Calculated properties

formula & system & theory & remark & electron-impact total ionization cross section (TICS) at 70 eV [Å²] & electron-impact total ionization cross section (TICS) at 100 eV [Å²] & electron-impact total ionization cross section (TICS) at 200 eV [Å²] & electron-impact total ionization cross section (TICS) at 500 eV [Å²] & electron-impact total ionization cross section (TICS) at 1000 eV [Å²] \\
\hline
gaseous MnF & name: manganese monofluoride & binary-encounter-Bethe (BEB) theory on G0W0 levels//ωB97X-D3(BJ) & not checked against measurements & 5.02 & 5.14 & 4.57 & 3.03 & 1.94 \\
gaseous SnCl(OH)2 & name: chlorodihydroxotin & binary-encounter-Bethe (BEB) theory on G0W0 levels//ωB97X-D3(BJ) & not checked against measurements & 11.1 & 10.8 & 8.67 & 5.12 & 3.11 \\
gaseous BMe2Ph & name: dimethyl(phenyl)borane & binary-encounter-Bethe (BEB) theory on Hartree-Fock orbitals with an ωB97M-V threshold & not checked against measurements & 20.1 & 19.5 & 15.4 & 8.97 & 5.43 \\
gaseous benzotriazole & - & binary-encounter-Bethe (BEB) theory on G0W0 levels//ωB97X-D3(BJ) & not checked against measurements & 18.5 & 18.2 & 14.6 & 8.69 & 5.29 \\
gaseous AlMe2(acac) & name: (acetylacetonato)dimethylaluminium & binary-encounter-Bethe (BEB) theory on G0W0 levels//ωB97X-D3(BJ) & not checked against measurements & 24.9 & 24.3 & 19.3 & 11.4 & 6.90 \\
gaseous TeH(hmds) & name: (bis(trimethylsilyl)amido)hydridotellurium & binary-encounter-Bethe (BEB) theory on Hartree-Fock orbitals with an ωB97M-V threshold & not checked against measurements & 30.5 & 29.2 & 22.5 & 12.9 & 7.73 \\
gaseous BCl2(dmp) & name: dichloro(3-dimethylaminopropyl)borane & binary-encounter-Bethe (BEB) theory on G0W0 levels//ωB97X-D3(BJ) & not checked against measurements & 25.6 & 24.7 & 19.3 & 11.2 & 6.72 \\
gaseous VCl3(OtBu) & name: (tert-butoxo)trichlorovanadium & binary-encounter-Bethe (BEB) theory on Hartree-Fock orbitals with an ωB97M-V threshold & not checked against measurements; its ionization threshold is unsure & 22.6 & 22.3 & 18.0 & 10.7 & 6.51 \\
gaseous WSCl & name: chlorosulfidotungsten & binary-encounter-Bethe (BEB) theory on G0W0 levels//ωB97X-D3(BJ) & not checked against measurements & 13.0 & 12.3 & 9.33 & 5.31 & 3.18 \\
gaseous MoO2S & name: dioxosulfidomolybdenum & binary-encounter-Bethe (BEB) theory on G0W0 levels//ωB97X-D3(BJ) & not checked against measurements & 11.6 & 11.4 & 9.26 & 5.56 & 3.40 \\
gaseous MoCl(CO)3 & name: tricarbonylchloromolybdenum & binary-encounter-Bethe (BEB) theory on G0W0 levels//ωB97X-D3(BJ) & not checked against measurements & 17.6 & 17.5 & 14.3 & 8.67 & 5.32 \\
gaseous NiCl2(NCMe) & name: (acetonitrile)dichloronickel & binary-encounter-Bethe (BEB) theory on G0W0 levels//ωB97X-D3(BJ) & not checked against measurements & 16.0 & 15.9 & 13.3 & 8.23 & 5.13 \\